Computed values

InGa2P2Sb (space group Cm) was studied in PBEsol, where its formation energy equals -0.2 eV per atom.